Calculations on Sc3Se (Cmcm) with LAK (remark: doubtful: it includes the strain energy of another functional's geometry) yield a formation energy of -0.78 eV atom⁻¹.
Calculations on CdZn₂Mg₃Se₃Te₃ (Cm) with PET-MAD-S 1.6 (machine-learned potential) yield a formation energy of -1.00 eV atom⁻¹.
With PET-MAD-S 1.6 (machine-learned potential), we obtain for Sb₂Ga₂SSe₅ (Cm) (remark: doubtful: it includes the strain energy of another functional's geometry) a formation energy of -0.41 eV atom⁻¹.
Calculations on Hf3Ir3Co3AlIn2 (Imm2) with r2SCAN yield a formation energy of -0.67 eV atom⁻¹.
Calculations on CuRb₂Cs₃Sb₂ (R-3m) with PBEsol yield a formation energy of -0.36 eV atom⁻¹.
With SevenNet-0 (machine-learned potential), we obtain for Ba2Cu2SO3 (Fmmm) a formation energy of -1.41 eV atom⁻¹.
With LDA, we obtain for a 2D form of Sb₂OSSe (C2/m) (1L) (remark: doubtful: it includes the strain energy of another functional's geometry) a formation energy of -0.53 eV atom⁻¹.
With LDA, we obtain for In₂MgAs₂ (P6₃/mmc) (remark: doubtful: it includes the strain energy of another functional's geometry) a formation energy of -0.29 eV atom⁻¹.
With PBEsol, we obtain for Pt₁₂CrV₃ (Im-3m) a formation energy of -0.41 eV atom⁻¹.
Calculations on CrTa₂S₆ (C2/m) with HSE06+D3(BJ) (remark: doubtful: it includes the strain energy of another functional's geometry) yield a formation energy of -1.17 eV atom⁻¹.
With HSE06, we obtain for CaCo4In6 (I-42m) (remark: doubtful: it includes the strain energy of another functional's geometry) a formation energy of -0.14 eV atom⁻¹.
With optB88-vdW, we obtain for Pd₂La₂Si₃Ge (Amm2) (remark: doubtful: it includes the strain energy of another functional's geometry) a formation energy of -0.83 eV atom⁻¹.
With HSE06+D3(BJ), we obtain for Sn₂TaS₃Te₃ (Cm) (remark: doubtful: it includes the strain energy of another functional's geometry) a formation energy of -0.41 eV atom⁻¹.
Calculations on VMo4Ir5 (P4/mmm) with r²SCAN+SOC (remark: doubtful: it includes the strain energy of another functional's geometry) yield a formation energy of -0.36 eV atom⁻¹.
Calculations on In₃Tl₅Te₄ (P3m1) with PET-OMAD-S (machine-learned potential) yield a formation energy of -0.20 eV atom⁻¹.
Calculations on a 2D form of BiAlSe (P2₁/m) (1L) with r²SCAN+D3(BJ) yield a formation energy of -0.42 eV atom⁻¹.
Calculations on Ga₂Mo₃TiC₂ (P3m1) with MS1 (remark: doubtful: it includes the strain energy of another functional's geometry) yield a formation energy of -0.30 eV atom⁻¹.
With LDA, we obtain for Ga₂Ca₃Ge₂ (Immm) (remark: doubtful: it includes the strain energy of another functional's geometry) a formation energy of -0.66 eV atom⁻¹.
Calculations on CuPd₂Pt (Cmcm) with PBEsol yield a formation energy of -0.05 eV atom⁻¹.
With HSE06, we obtain for LaIr4Ge6 (I-42m) (remark: doubtful: it includes the strain energy of another functional's geometry) a formation energy of -0.63 eV atom⁻¹.
With PBEsol, we obtain for IrNb₄Ti₄ (I4/mmm) a formation energy of -0.23 eV atom⁻¹.
Calculations on La6AgGa (I4/mmm) with PET-OMat-S (machine-learned potential) yield a formation energy of -0.20 eV atom⁻¹.
Calculations on AlPtLaSi₂ (I4mm) with PBEsol yield a formation energy of -0.87 eV atom⁻¹.
With PET-MAD-S 1.6 (machine-learned potential), we obtain for ordered IrIn₀.₂Al₀.₈ (P4/mmm) a formation energy of -0.86 eV atom⁻¹.